Simulation summary

Formula, Space group, Case, Functional, Remark, Result
monoclinic BaBi₂O₄, "C2/m, monoclinic", -, r²SCAN+rVV10, -, atomic volume 18.8 Å³/atom
hexagonal Zr₂NTe, "P6₃/mmc, hexagonal", -, r2SCAN meta-GGA, -, total magnetic moment per atom 0.00 μB/atom
tetragonal Mg₂CoIr₅B₂, "P4/mbm, tetragonal", -, r2SCAN meta-GGA, -, maximum on-site magnetic moment 2.30 Bohr magnetons; Js 0.00 T; magnitude of the spin polarisation P at the Fermi energy 0.00 %; energy of the lowest non-ferromagnetic order relative to the ferromagnetic state -22 meV per magnetic atom
tetragonal BaPt₂Zn₉, "I4₁/amd, tetragonal", -, r2SCAN meta-GGA, -, volumetric mass density 9.18 g/cm3; formation energy with respect to competing phases -7 meV/atom; atomisation energy per atom 2.63 eV atom⁻¹; electronic density of states at the Fermi level N(EF) 0.47 per eV per atom
orthorhombic Ba₂La₂Se₅ (100), "Cmce, orthorhombic", -, r2SCAN meta-GGA, -, IP 2.87 eV
trigonal Y₂CI₂, "P3̄m1, trigonal", -, G₀W₀@r²SCAN (with r²SCAN's spin-orbit coupling added), -, calculated minimum direct band gap (G0W0+SOC) 1.68 eV; calculated G0W0+SOC direct–fundamental gap difference 0.39 eV
tetragonal MnIrO₄, "I4₁md, tetragonal", -, r²SCAN+rVV10, -, maximum on-site magnetic moment 2.42 Bohr magnetons; Js 0.00 T; energy of the lowest non-ferromagnetic order relative to the ferromagnetic state -32 meV per magnetic atom
Bi2In3S7, C2/m, -, r²SCAN+rVV10, -, volumetric mass density 5.55 g/cm3; formation energy with respect to competing phases 70 meV/atom; atomisation energy per atom 3.44 eV atom⁻¹
Sb8Se9S3, P-1, P on S's site, "r²SCAN+rVV10, against HSE06's band edges", -, donor CTL below the CB minimum 0.87 eV; acceptor CTL w.r.t. VBM 0.61 eV; deepest defect level measured from the nearest band edge 0.61 eV; defect emission peak energy 0.83 eV; classical capture barrier 0.44 eV
orthorhombic Sc₅SbSe₄ (011), "Immm, orthorhombic", -, r²SCAN+rVV10, -, surface formation energy 0.85 J m⁻²
monoclinic Li₃ScI₆, "C2, monoclinic", -, r2SCAN meta-GGA, -, electronic contribution to the dielectric constant from r2SCAN 4.29
rhombohedral NbGe₃₈Sb₇I₈, "R3, rhombohedral", -, HSEsol, -, total magnetic moment per atom 0.00 μB/atom
orthorhombic ordered Hf₀.₂₅Ti₀.₇₅N, "Cmmm, orthorhombic", -, r2SCAN meta-GGA, -, atomic volume 10.1 Å³/atom
monoclinic Ca₇Sn₁₆NbO₃₂, "Cm, monoclinic", -, r²SCANh, -, formation energy per atom -2.01 eV atom⁻¹
cubic UCo₂, "Fd3̄m, cubic", -, r2SCAN meta-GGA, -, total magnetic moment per atom 0.27 μB/atom
orthorhombic DyBiSe₃, "Pnma, orthorhombic", -, HSE06 hybrid DFT, 4f levels left out, calculated Eg^dir 2.02 eV